formula & symmetry & system & functional & remark & result \\
\hline
monoclinic Cs2NaCoO4 & P21/m, #11 & - & r2SCAN+U & - & avg. Bader vol. (Cs) 33.1 Å^3; avg. Bader vol. (Na) 8.4 Å^3; avg. Bader vol. (Co) 8.0 Å^3; avg. Bader vol. (O) 17.0 Å^3 \\
CaGe & Cmcm & - & r2SCAN & - & average volume per atom 24.6 Å3/atom \\
monoclinic TlCuIrBr6 & C2, #5 & - & HSE06 & - & highest Cu on-site moment magnitude within atom-centered spheres 0.58 μB \\
orthorhombic LaAuGe3 & Cmcm, #63 & - & r2SCAN & - & real dielectric function ε_1(633 nm) -8.1; optical dielectric constant (imaginary part, 633 nm) 24 \\
monoclinic C3H12Ag2Br2N6S3 & P2/c, #13 & - & r2SCAN+rVV10 & - & splitting of the top two valence bands 0.00 eV \\
trigonal BaCoRuO6 & P312, #149 & ruthenium-99 Mössbauer spectra & r2SCAN & - & Ru isomer shift relative to Ru metal 0.40 mm/s; Ru quadrupole coupling constant -0.48 mm/s; V_zz(Ru) -6.16 ×10²¹ V/m²; η_Q(Ru) 0.00 \\
PbPtTeO6 & P-31c & - & r2SCAN shifted to the HSE06 gap & - & refractive index in the long-wavelength limit 2.22; clamped-ion dielectric permittivity ε(∞) 4.93; refractive index at a wavelength of 589 nm 2.31; birefringence Δn at long wavelengths 0.101; birefringence (λ = 589 nm) 0.113; ν_d 17 \\
monoclinic Rb2HgTeS & P21/m, #11 & - & r2SCAN+rVV10 & - & density of states effective mass for electrons 0.33 m₀; effective conduction band density of states (300 K) 4.8e+18 cm^-3; energy separation between the two lowest conduction bands 0.30 eV; effective mass of a hole (m*_h) 0.56 m₀; m_dh* 1.3 m₀; valence band effective density of states N_v at 300 K 3.6e+19 cm^-3 \\
tetragonal Ag2HgGeSe4 & I-42m, #121 & - & r2SCAN+rVV10 & - & ε_2^inter(0.5 eV) 3.0; ε_2^inter(0.75 eV) 2.9; ε_2^inter(1 eV) 3.0; ε_2^inter(1.25 eV) 3.6; ε_2^inter(1.5 eV) 5.4; ε_2^inter(2 eV) 5.7 \\
NbRu6Al5 & Immm & - & r2SCAN & - & electron occupation of the 4d subshell per niobium atom 3.9; occupied Nb 4d band center relative to the Fermi level -3.17 eV; electron occupation of the 4d subshell per ruthenium atom 7.5; occupied Ru 4d band center relative to the Fermi level -2.20 eV; electron occupation of the 3p subshell per aluminum atom 2.0; occupied Al 3p band center relative to the Fermi level -3.53 eV \\
orthorhombic In4GaBi2 & Cmmm, #65 & - & r2SCAN+rVV10 & - & total DOS at the Fermi energy calculated with SOC 0.45 per eV per atom \\
orthorhombic CaRh6Sn6 & Immm, #71 & - & r2SCAN & - & single-crystal elastic constant C11 246 GPa; single-crystal elastic constant C12 80.7 GPa; single-crystal elastic constant C13 82.0 GPa; single-crystal elastic constant C22 346 GPa; single-crystal elastic constant C23 83.6 GPa; single-crystal elastic constant C33 247 GPa \\
orthorhombic CsRhF5 & Imma, #74 & - & r2SCAN & - & magnetization M 0.00 Bohr magnetons per atom \\
tetragonal Pr2O2BrCl & P4mm, #99 & - & r2SCAN & - & splitting of the top two valence bands 0.00 eV \\
tetragonal Tl2RuOF5 & I4mm, #107 & - & r2SCAN & - & energy offset ΔE to the next same-spin valence band 0.04 eV \\
monoclinic Ca2HgO2Cl2 & C2/m, #12 & - & r2SCAN & - & pressure derivative of the band gap 63.2 meV/GPa; calculated V(dE_g/dV) -2.90 eV; calculated change in the smallest direct energy gap per unit volumetric strain -2.70 eV; hydrostatic bulk modulus 45.9 GPa \\
tetragonal Cr5As4 & I4/m, #87 & - & r2SCAN & - & avg. Bader vol. (Cr) 11.5 Å^3; avg. Bader vol. (As) 23.5 Å^3 \\
monoclinic Ti2FeSb & P21/m, #11 & - & r2SCAN & - & orbital-resolved DOS at E_F for Ti 3d (eV⁻¹ per Ti atom) 0.72; orbital-resolved DOS at E_F for Fe 3d (eV⁻¹ per Fe atom) 0.40; orbital-resolved DOS at E_F for Sb 5s (eV⁻¹ per Sb atom) 0.007; orbital-resolved DOS at E_F for Sb 5p (eV⁻¹ per Sb atom) 0.074 \\
orthorhombic ScZrAl2 & Pmma, #51 & - & r2SCAN & - & unscreened free-carrier plasma energy ħω_p 3.58 eV; minimum principal-axis bare plasma energy ħω_p,min 3.33 eV; ħω of the lowest plasmon 15.48 eV; quasi-static Q_LSPR (−ε_1/ε_2) at 633 nm 0.02; solar absorptivity of the opaque material 44 %; VLT (10 nm film) 24 % \\
monoclinic LiAc2NbO6 & P21/c, #14 & - & r2SCAN & - & V_zz(Li) -0.048 ×10²¹ V/m²; η_Q(Li) 0.84; magnitude of the Li quadrupole coupling constant 0.046 MHz; highest ν_NQR(Li) 0.026 MHz; V_zz(Ac) -22.0 ×10²¹ V/m²; η_Q(Ac) 0.47 \\
orthorhombic Sc3O2F5 & Pnma, #62 & - & r2SCAN & - & Sc–F nearest-neighbor distance 2.05 Å; Sc–O nearest-neighbor distance 2.05 Å \\
triclinic Mg2ScMoO6 & P1, #1 & - & r2SCAN+U & - & avg. Bader vol. (Mg) 4.7 Å^3; avg. Bader vol. (Sc) 8.4 Å^3; avg. Bader vol. (Mo) 9.4 Å^3; avg. Bader vol. (O) 13.6 Å^3 \\
KBiGeS4 & P21/c & - & r2SCAN+rVV10 & - & V_zz(K) 0.64 ×10²¹ V/m²; η_Q(K) 0.45; magnitude of the K quadrupole coupling constant 0.927 MHz; highest ν_NQR(K) 0.479 MHz; V_zz(Bi) 11.4 ×10²¹ V/m²; η_Q(Bi) 0.27 \\
orthorhombic Ba2Rh5Sn4 & Fmmm, #69 & - & r2SCAN & - & E_form -0.60 eV per atom \\
rhombohedral CeCr3(BO3)4 & R32, #155 & - & r2SCAN+U & - & ⟨q_Bader⟩(Ce) 2.24 e; ⟨q_Bader⟩(Cr) 1.96 e; ⟨q_Bader⟩(B) 2.42 e; ⟨q_Bader⟩(O) -1.48 e \\
triclinic AgInCr2O8·2H2O & P-1, #2 & - & r2SCAN & - & avg. Bader vol. (Ag) 18.8 Å^3; avg. Bader vol. (In) 11.3 Å^3; avg. Bader vol. (Cr) 7.1 Å^3; avg. Bader vol. (O) 15.2 Å^3; avg. Bader vol. (H) 1.6 Å^3 \\
tetragonal BaMgAu2Al & I-4m2, #119 & - & r2SCAN & metallic, and in good metals electrons carry most of the heat & Pugh's ductility index (B/G) 3.44; P-wave velocity V_P 3.03 km/s; shear wave velocity 1.39 km/s; v_m 1.57 km/s; θ_Debye 161 K; minimal lattice thermal conductivity (k_min) 0.39 W/m-K \\
trigonal LaGeI & P-3m1, #164 & - & HSE06 & - & calculated band gap including spin-orbit coupling 0.00 eV \\
triclinic RbPt(SO4)2 & P-1, #2 & - & r2SCAN & - & average electron effective mass 8.50 m₀ \\
WMoTe2S2 & P-6m2 & - & r2SCAN+rVV10 & - & orbital-resolved DOS at E_F for W 5d (eV⁻¹ per W atom) 0.079; orbital-resolved DOS at E_F for Mo 4d (eV⁻¹ per Mo atom) 0.032; orbital-resolved DOS at E_F for Te 5s (eV⁻¹ per Te atom) 0.00; orbital-resolved DOS at E_F for Te 5p (eV⁻¹ per Te atom) 0.11; orbital-resolved DOS at E_F for S 3p (eV⁻¹ per S atom) 0.002 \\
Sr5Ag3 & I4/mcm & - & r2SCAN & - & L* (CIELAB colour) 86; a* value -1; b* (CIELAB color) 9; C*_ab 9 \\
monoclinic Na2MnF5 & P21/c, #14 & - & r2SCAN+U & - & average volume per atom 12.8 Å3/atom \\